DFT results

formula & symmetry & system & theory & remark & result \\
\hline
diamond (carbon) & - & $\mathrm{N_{C}}$ defect, q = +1, without phonon-carrier scattering & PBEsol (partly with r2SCAN force constants) + T-matrix and Boltzmann transport & the same calculation in r2SCAN missed its lab check on dopants that give free carriers & critical defect density n$_c$ for a 10% loss of lattice thermal conductivity (LTC) at 300 K 3.9e+19 cm⁻³ \\
4H-silicon carbide & P6$_3$mc & $\mathrm{Cd_{Si}}$ defect, 4H phase, defect on the Si h site, charge state -2, without free-carrier scattering, orientationally averaged & HSE06 (partly with r2SCAN force constants) + T-matrix and Boltzmann transport & the same calculation in r2SCAN missed its lab check on dopants that give free carriers; the defect's scattering is probably a little low; from a small supercell, whose images affect the defect strongly & critical defect density n$_c$ for a 10% loss of lattice thermal conductivity (LTC) at 300 K 1e+18 cm⁻³; critical defect density n$_c$ for a 50% loss of lattice thermal conductivity (LTC) at 300 K 4e+19 cm⁻³ \\
silicon (Si) & - & $\mathrm{Cr_{i}}$ defect, charge state +1, 5 unpaired electrons, free-carrier scattering neglected & PBEsol (partly with r2SCAN force constants) + T-matrix and Boltzmann transport & the same calculation in r2SCAN missed its lab check on dopants that give free carriers; leaves out scattering by the defect's spin or reorientation & critical defect density n$_c$ for a 10% loss of lattice thermal conductivity (LTC) at 300 K 8.1e+18 cm⁻³; critical defect density n$_c$ for a 50% loss of lattice thermal conductivity (LTC) at 300 K 1.6e+20 cm⁻³ \\
gallium(III) arsenide (GaAs) & - & $\mathrm{P_{Ga}}$ defect, uncharged & HSE06 (partly with r2SCAN force constants) + T-matrix and Boltzmann transport & the same calculation in r2SCAN missed its lab check; from a small supercell, whose images affect the defect strongly; the force constants are rough & critical defect density n$_c$ for a 10% loss of lattice thermal conductivity (LTC) at 300 K 1.3e+18 cm⁻³; critical defect density n$_c$ for a 50% loss of lattice thermal conductivity (LTC) at 300 K 3.7e+19 cm⁻³ \\
wurtzite AlN & P63mc & interstitial O, charge +1, 1 unpaired electron, no free-carrier scattering, averaged over directions & PBEsol (partly with r2SCAN force constants) + T-matrix and Boltzmann transport & the same calculation in r2SCAN missed its lab check on dopants that give free carriers; the defect's scattering is probably a little low; leaves out scattering by the defect's spin or reorientation & critical defect density n$_c$ for a 10% loss of lattice thermal conductivity (LTC) at 300 K 6.3e+18 cm⁻³; critical defect density n$_c$ for a 50% loss of lattice thermal conductivity (LTC) at 300 K 1e+20 cm⁻³ \\
ZnInGaO4 & R3m & Hf on Ga's site, ordered model, charge +1, no free-carrier scattering, averaged over directions & HSE06 (partly with r2SCAN force constants) + T-matrix and Boltzmann transport & the same calculation in r2SCAN missed its lab check on dopants that give free carriers; the defect's scattering is probably a little low; the real, disordered material conducts heat much less well & critical defect density n$_c$ for a 10% loss of lattice thermal conductivity (LTC) at 300 K 5.7e+19 cm⁻³ \\
sapphire (aluminum oxide) & - & $\mathrm{Au_{Al}}$ defect, q = +2, w/o free-carrier scattering, directional avg. & PBEsol (partly with r2SCAN force constants) + T-matrix and Boltzmann transport & the same calculation in r2SCAN missed its lab check on dopants that give free carriers; the defect's scattering is probably a little low; may not be converged in the phonon mesh & critical defect density n$_c$ for a 10% loss of lattice thermal conductivity (LTC) at 300 K 1.3e+19 cm⁻³; critical defect density n$_c$ for a 50% loss of lattice thermal conductivity (LTC) at 300 K 2.2e+20 cm⁻³ \\
zincblende boron phosphide & - & $\mathrm{F_{P}}$ defect, +1 charge state, 1 unpaired spin, F displaced from the lattice site on relaxation, without phonon-carrier scattering & r2SCAN + T-matrix and Boltzmann transport & this method missed its lab check on dopants that give free carriers; leaves out scattering by the defect's spin or reorientation & critical defect density n$_c$ for a 10% loss of lattice thermal conductivity (LTC) at 300 K 1.4e+18 cm⁻³; critical defect density n$_c$ for a 50% loss of lattice thermal conductivity (LTC) at 300 K 2.5e+19 cm⁻³ \\